TM gives potassium thallium tantalum selenide (K$_2$TlTaSe$_4$) [I$\bar{4}$2m, no. 121] a theoretical energy gap of 2.1 eV.